Computed values

Within r²SCAN, LuBeF5 in P4/n is found to have a magnetic moment of 0.0 μB/atom. Within r²SCAN, Ba₄MoO₄(PO₄)₂ in P3̄m1, trigonal is found to have a volume of 16 Å³/atom. Within PBEsol, with the gap widened to HSE06's, beta-gallium monoselenide (carriers: electrons) is found to have an electronic permittivity with the gap widened to HSE06's of 6.5 and a static permittivity with the gap widened to HSE06's of 8.6. Within r2SCAN+rVV10, U3ZrSb5 in P63/mcm is found to have a formation energy of -0.7 eV/atom. TiSnO₄ in Cmmm, orthorhombic was studied in r²SCAN, where its electron effective mass equals 0.80 m_e. LiCu₃O₂ in Ibam, orthorhombic was studied in r²SCAN, where its theoretical least direct gap equals 0.94 eV. Within r²SCAN, Li₃Ge in P6₃/mmc, hexagonal is found to have a width of the clear window above the lowest plasmon of 0.00 eV, a width of the hyperbolic range of photon energy of 0.00 eV, a chroma C* of 13, a lightness L* of 60, a redness a* of 12 and a yellowness b* of -6. Tl₂NiMnO₆ in R3, rhombohedral was studied in r2SCAN+U, where its formation energy equals -1.2 eV/atom. Hf₅O₇F₆ in Pmma, orthorhombic was studied in HSE06, where its static dielectric constant equals 15. Within r²SCAN, orthorhombic distrontium silicide is found to have a density of 3.37 g/cm³, an energy above competing phases of -35 meV/atom and a cohesive energy of 3.22 eV/atom. caesium hexachlorotantalate in R3̄, rhombohedral was studied in G0W0 with spin-orbit coupling, where its theoretical band gap equals 5.1 eV. Within r²SCAN, KPdP in P4/mmm, tetragonal is found to have a density of 2.98 g/cm³, a cohesive energy of 3.29 eV/atom and a states at Fermi level of 0.346 per eV per atom.